{"compound": "clean InN(0001)-(2×2) surface with In adatoms", "system": "reaction CH4(g) → CH3* + H* (dissociative adsorption; CH3 goes to the In rest atom and H to the In adatom) at an adatom and the nearest rest atom (bare In and bare In), in-plane supercell area 1.30 nm²", "method": "RPBE//r²SCAN+rVV10", "remark": "not checked against measurements; its electronic state is in doubt; the path was followed in a higher electronic state", "reaction energy (from the separated reactants to the product) [eV]": 0.30}
{"compound": "pristine ZrN(100) surface", "system": "etch step *Zr + *NH2 + HF(g) → *Zr-F + NH3(g) (HF turning NH2 into NH3; once the site has reacted with 2 HF), 1.36 nm² slab cell", "method": "RPBE//r²SCAN+rVV10", "remark": "not checked against measurements; its electronic state is in doubt", "reaction energy (from the separated reactants to the adsorbed products, before desorption) [eV]": -1.83}
{"compound": "amorphous CaMgSi2O6", "system": "reaction Mg-O + NH3 → Mg-NH2 + H-O of one molecule with one Mg-O bond, at one 2.1 Å bond picked for a low transition state, with the attacked Mg bonded to 5 O, and the leaving O to 1 Si, 2 Mg and 1 Ca at angles of 94°, 96° and 163° to the bond", "method": "rev-vdW-DF2 on r²SCAN+rVV10 geometries", "remark": "the same calculation in r2SCAN+rVV10 missed its lab check on reaction energies; a learned potential made the glass; other bonds change too; the search is unsure in glasses with a metal", "reaction energy (from the free gas and the empty glass, negative if favourable) [eV]": 0.64}
{"compound": "reaction Al(EtCp)Cl* → Al(EtCp)* + Cl* on Al-terminated Ni2Al3(10-11)", "method": "RPBE//rev-vdW-DF2", "remark": "this method puts whole depositions too far uphill", "reaction energy (each species adsorbed separately) [eV]": -0.76}
{"compound": "reaction HI* → H* + I* on Rh(111) precovered with 1.9 acac per nm²", "system": "1.57 nm² cell, acac: acetylacetonate", "method": "r²SCAN+rVV10//rev-vdW-DF2", "remark": "not checked against measurements; the slab's lower magnetic state isn't used", "reaction energy (each species adsorbed separately) [eV]": -2.24}
{"compound": "reaction NH* → H* + N* on Al/Co-terminated CoAl(110) precovered with 6.6 AlCl per nm²", "system": "slab cell with a surface area of 0.91 nm²", "method": "optB88-vdW//rev-vdW-DF2", "remark": "not checked against measurements", "reaction energy (each species adsorbed separately) [eV]": 0.16}
{"compound": "reaction AlH(acac)* → Al(acac)* + H* on Al-terminated NiAl(100)", "system": "acac: acetylacetonate", "method": "optB88-vdW//rev-vdW-DF2", "remark": "this method puts whole depositions too far uphill", "reaction energy (each species adsorbed separately) [eV]": 0.29}
{"compound": "decomposition of CH3NC* into CH2NC* and H* over Si/Ti-terminated TiSi2(131) in the C54 phase (lattice constants ordered a < b < c)", "method": "optB88-vdW//rev-vdW-DF2", "remark": "not checked against measurements", "reaction energy (each species adsorbed separately) [eV]": 0.49}
{"compound": "reaction Cu(hfac)(vtms)* + O* → Cu(vtms)* + CF3C(O)2CHC(CF3)O* on Cu(111)", "system": "hfac: hexafluoroacetylacetonate, vtms: vinyltrimethylsilane, SiC5H12", "method": "RPBE//rev-vdW-DF2", "remark": "this method puts whole depositions too far uphill", "reaction energy (each species adsorbed separately) [eV]": 0.40}
{"compound": "bare C-type (bixbyite) Y2O3(111)", "system": "etch step (*Cl)2(*O)2(*OH)3YCl → the surface without it + YCl3(g) (YCl3 leaving; once the site has reacted with 3 HCl), A_cell = 1.94 nm²", "method": "r²SCAN+rVV10", "remark": "not checked against measurements; it's only for a move to another site", "reaction energy (to the adsorbed products, before desorption) [eV]": 1.70}
{"compound": "SiFCH3* → CH3* + SiF* on HfSi(210) (Si-term., b < c < a)", "method": "optB88-vdW//rev-vdW-DF2", "remark": "not checked against measurements", "reaction energy (each species adsorbed separately) [eV]": 0.93}
{"compound": "silicon-rich amorphous SiN:H network in which H makes up 13% of the atoms (Si52N56H16 cell)", "system": "reaction Si-Si + HCl → Si-Cl + H-Si of one molecule with one Si-Si bond, site-averaged over 3 representative bonds", "method": "PBE0-D3(BJ) on r²SCAN+rVV10 geometries", "remark": "the same calculation in r2SCAN+rVV10 missed its lab check on reaction energies; the glass is a bond-switching model; many such bonds gave no path; at some sites the attacked bond doesn't fully break", "reaction energy (from the free gas and the empty glass, negative if favourable) [eV]": 0.65}
{"compound": "elementary step Al(CH3)ClI* → Al(CH3)I* + Cl* on the Al/Cu-terminated η2-CuAl(001) surface, with cell axes ordered b < c < a", "method": "rev-vdW-DF2", "remark": "this method puts whole depositions too far uphill", "reaction energy (each species adsorbed separately) [eV]": 0.22}
{"compound": "the reaction Co(acac)3* → Co(acac)2* + acac* on Si-terminated CoSi2(111) precovered with 4.0 Si per nm²", "system": "1.49 nm² cell, acac: acetylacetonate", "method": "rev-vdW-DF2", "remark": "this method puts whole depositions too far uphill; the surface itself rearranges", "reaction energy (each species adsorbed separately) [eV]": -1.45}
{"compound": "otherwise clean Si(001)-2×1, with its top layer of Ge", "system": "reaction Ge2H5* → GeH2* + GeH3* (decomposition of an adsorbed fragment; the group's GeH3 moves to a surface Ge atom that is three or more bonds from its site, and its Ge atom bonds to a surface Ge atom that is bonded to its site) at the two atoms of one dimer (Ge-Ge2H5 and Ge-H), 2.36 nm² cell", "method": "HSE06-D3(BJ)//r²SCAN+rVV10", "remark": "not checked against measurements; other bonds change too; the reference surface relaxed to a lower form", "reaction energy [eV]": -0.66}
{"compound": "2×1-reconstructed Si(001), otherwise H-terminated", "system": "reaction AsHC(CH3)3* → AsH2* + CH2C(CH3)2(g) (β-hydride elimination; the group's β H atom goes to the As atom that bore the alkyl) at the two atoms of one dimer (Si-AsHC(CH3)3 and Si-H), in-plane supercell area 2.36 nm²", "method": "HSE06-D3(BJ)//r²SCAN+rVV10", "remark": "not checked against measurements", "reaction energy (to the separated products) [eV]": 1.21, "reaction energy (to the adsorbed products, before desorption) [eV]": 0.96, "desorption energy of the gaseous product [eV]": 0.26}